DFT results

compound  system  functional  remark  segregation energy from a substitutional site in bulk NiSi (negative if bound) (most stable site) [eV]
substitutional Mo on Ni sites at the (101) twin boundary of MnP-type NiSi  1 solute atom per 1.01 nm²  RPBE  not checked against measurements  -0.06